crystal & symmetry & case & theory & remark & result & experimental value \\
\hline
Sr2CaSnTe4 & P2/m & - & DFT-r2SCAN & - & mean clamped-ion dielectric constant 7.500; mean long-wavelength refractive index 2.739 & - \\
ordered Ta0.25Nb0.75Mo & Pmmm & - & SCAN+rVV10 & - & volume per atom 16.5 Å3/atom & - \\
anatase TiO2 & - & - & GW (G0W0@PBE) & - & calculated band gap 3.58 eV & band gap = 3.2 eV (anatase, bulk value) \\
HfTeF2 & R3m & - & DFT-PBEsol & - & bulk modulus 113 GPa & - \\
ordered Mg0.2Zn0.8Te0.4Se0.6 & Cm & - & DFT-PBEsol & - & modulus of rigidity (Hill average) 22.90 GPa; aggregate Young's modulus Y (VRH) 60.24 GPa; Poisson's ratio (Voigt–Reuss–Hill average) 0.315; longitudinal acoustic velocity (polycrystalline average) 4.077 km/s; polycrystalline transverse sound velocity 2.118 km/s & - \\
CoZn5 & R32 & - & r2SCAN+rVV10 & - & density of states N(E) averaged over approximately EF ± 0.2 eV 0.405 states/eV per atom & - \\
Cs4ZnAs2 & R-3m & - & mBJ & - & direction-averaged hole mass mh (harmonic mean) 1.614 m_e & - \\
SrLaAg2Pb2 & P-3m1 & - & DFT-r2SCAN & - & volume per atom 28.7 Å3/atom & - \\
Ba2NiSbO6 & Fm-3m & - & DFT-r2SCAN & - & volume per atom 12.9 Å3/atom & - \\
TaNi5 & P-62m & uniaxial strain ε = -4.5% along [0001] & DFT-r2SCAN & - & volume per atom 11.3 Å3/atom & - \\
TaZrC2 & Pmmn & - & DFT-r2SCAN & - & electron-phonon coupling parameter 0.623; electronic mean free path ℓ at 300 K 5.501 nm & - \\
B5N3PAs & Imm2 & (100) plane strained biaxially by +1.5% & PET-OMAD-S (machine-learned potential) & - & strain energy per atom 5.981 meV atom⁻¹; mean in-plane stress (negative in compression) 7.657 GPa & - \\
antiperovskite Ni3CuN & - & - & PBEsol+DMFT & - & largest local d moment surviving at long times in the paramagnet 0.197 μ_B; largest instantaneous d-shell moment m_inst 1.053 μ_B; quasiparticle mass enhancement 1.600 & - \\
HfZr2PbO8 & I-42m & - & DFT-PBEsol & - & static relative permittivity 67.0 & - \\
ordered Mg0.4Cd0.6Se & R-3m & strained +1.8% in shear between [1-100] and [11-20] & DD-r2SCANH & - & calculated minimum direct energy gap 1.829 eV & - \\
HfSnPtSe6 & R3 & - & r2SCAN+D3(BJ) & - & cell length a 6.474 Å; length of lattice vector c 18.48 Å; mass per unit volume 7.176 g/cm³; ⟨dNN⟩ 2.567 Å; minimum first-shell distance around Pt 2.531 Å; maximum first-shell Pt–neighbour separation r_max 2.533 Å & - \\
NaLi2N9 & C2/m & - & vdW-DF2 & - & formation energy from the elements -0.16 eV per atom & - \\
Sc2Au2CuAg & I4/mmm & - & DFT-r2SCAN & without LO-TO splitting & highest optical phonon frequency at Γ 246 cm^-1 & - \\
TaNbSb2O10 & Amm2 & - & SevenNet-0 (machine-learned potential) & - & bulk modulus 68 GPa & - \\
Sr3SSe2 & P-3m1 & uniaxial strain ε = +0.5% along [1-100] & DFT-r2SCAN & - & volume per atom 29.8 Å3/atom & - \\
NaNbO3 & R3m & - & r2SCAN+D3(BJ)-ATM & - & static relative permittivity 60.4 & NaNbO3 (Pbcm): static permittivity = 600 (single crystal) \\
CuNbO3 & C2/m & +1% biaxial strain in the (001) plane & r2SCAN+rVV10+SOC & - & strain energy per atom 0.926 meV atom⁻¹; mean in-plane stress (negative in compression) 1.078 GPa & - \\
IrCu2 & Immm & - & MACE-MPA-0 (machine-learned potential) & - & lowest zone-centre optic mode frequency (negative when imaginary) 116.0 cm^-1 & - \\
SrMg2Sb2O8 & R-3 & - & DFT-PBEsol & - & direction-averaged hole mass mh (harmonic mean) 2.561 m_e; modulus of rigidity (Hill average) 28.39 GPa; aggregate Young's modulus Y (VRH) 73.96 GPa; elastic stiffness constant C11 146.8 GPa; elastic stiffness constant C12 70.50 GPa & - \\
CdMgSe2 & P4/mmm & on the lattice of CdMgS2 & DFT-r2SCAN & - & ⟨dNN⟩ 2.674 Å; mean Se-site bond distance (CN = 6) 2.675 Å & - \\
L10 ZnPt & P4/mmm & - & r2SCAN-L & - & density of states N(E) averaged over approximately EF ± 0.2 eV 0.223 states/eV per atom; Fermi velocity averaged over the Fermi surface 10.74 10⁵ m/s & - \\
CsRb2InBr2Cl2 & P2/m & - & DFT (LDA) & - & formation energy from the elements -1.98 eV per atom & - \\
TiNiGe & P-62m & - & r2SCAN-L & - & density of states N(E) averaged over approximately EF ± 0.4 eV 0.702 states/eV per atom & - \\
ordered KAgSe0.5Te0.5 & P-6m2 & - & PET-OMAD-S (machine-learned potential) & - & elastic stiffness constant C44 11.27 GPa; Poisson's ratio (Voigt–Reuss–Hill average) 0.264; longitudinal acoustic velocity (polycrystalline average) 3.106 km/s; polycrystalline transverse sound velocity 1.760 km/s; Debye temperature from elastic constants 189.8 K & - \\
LaPdAs & I4_1md & - & HISS & - & density of states N(E) averaged over approximately EF ± 0.2 eV 0.219 states/eV per atom & - \\
MgZn2O3 & I4/mmm & -1.6% biaxial strain in the (001) plane & MS-B86bl & - & strain energy per atom 3.337 meV atom⁻¹; mean in-plane stress (negative in compression) -4.167 GPa & - \\
Mg2C3 & C2/m & +3.6% uniaxial strain along [001], other dimensions held & DFT-HSE06 & - & ⟨dNN⟩ 1.706 Å; minimum first-shell distance around C 1.325 Å; maximum first-shell C–neighbour separation r_max 1.325 Å & - \\